With BEEF-vdW on rev-vdW-DF2 geometries, we obtain for an ordered monolayer of the silanetriol C12H25F3O3Si (O-H* + R-Si(OH)3 → O-Si(OH)2R* + H2O, R = 12,12,12-trifluorododecyl) on α-quartz SiO₂(0001) slab with a geminal hydroxyl coverage of 9.7 OH/nm² (surface density 4.87 molecules per nm², 1 in each cell) (remark: this kind of calculation missed its lab check; such changes were mostly too negative; the silanes aren't cross-linked; includes a rearrangement of the surface) a change in work function on coating (the step in the vacuum level, with no band bending) of 0.40 eV. Calculations on the reaction MoO2Br2(g) + 3/2 HCHO(g) → Mo(s) + 3/2 CO2(g) + 2 HBr(g) + 1/2 H2O(g) with ωB97M-V with measured sublimation enthalpies (remark: this method missed its lab check) yield a reaction enthalpy at 298 K of -1.71 eV. Calculations on the formation of Si(NH₂)₃(OC(O)(CH₃)) and SiH₃(NH₂) from CH₃COOH and Si(NH₂)₃(NHSiH₃) in water (undissociated solutes at 1 mol L⁻¹ in pure water, no explicit solvent molecules) with ωB97M-V/C-PCM//B3LYP-D4 (remark: checked against only a few measurements) yield a Gibbs energy of reaction at 25 °C of -28.7 kJ/mol. Calculations on an O atom (bonded to 2 In and 2 Ga; 3.15 Å from the defect) at an O vacancy holding two H (charge +2; as one H on metal and a hydroxyl; the missing O was bonded to 2 Ga and 1 Zn; nearest metals Ga at 1.9 Å, Ga at 1.9 Å, Zn at 2.6 Å, In at 3.6 Å and Ga at 3.8 Å) in amorphous InGaZnO₄ with a low mass density of 5.24 g cm⁻³ with r²SCAN (remark: such values missed their lab check; a learned potential made the glass) yield a quadrupole coupling C_Q of ¹⁷O of 3.31 MHz and a field-gradient asymmetry η of 0.86. With HSE06-D3(BJ)//r2SCAN+rVV10, we obtain for the reaction In* + F* + SiBr4(g) → InBr* + SiFBr3(g) at a top In atom (originally bonded to 6 F) on (01-12) InF₃ (lateral cell area of 1.17 nm²) (remark: not checked against measurements) a reaction energy of the ligand's uptake of -1.07 eV. Calculations on interstitial As in GeSi3 (P-4m2) (an ordered alloy) with r²SCAN yield a distance from the As atom to its nearest neighbour, Si (charge +1) of 2.32 Å, a distance from the As atom to its nearest neighbour, Si (charge 0) of 2.25 Å and a distance from the As atom to its nearest neighbour, Si (charge -1) of 2.25 Å. Calculations on gaseous Sc(SH) (name: (sulfanyl)scandium) with binary-encounter-Bethe (BEB) theory on Hartree-Fock orbitals with an ωB97M-V threshold (remark: not checked against measurements; Hartree-Fock's electronic state may differ from DFT's; a ground state's spin is unsure; spin-contaminated) yield a peak total electron-impact ionization cross section of 9.20 Å² and an electron energy at the peak of the ionization cross section of 52 eV. Calculations on COH* dissociation to OH* + C* over the Si-terminated C54-TiSi₂(111) slab with harmonic transition-state theory on r2SCAN+rVV10//rev-vdW-DF2 (remark: the same calculation in rev-vdW-DF2 missed its lab check on barriers; the surface itself rearranges) yield a log10 of the backward rate constant in s⁻¹ (300 °C, per site at unit coverages) of -4.2.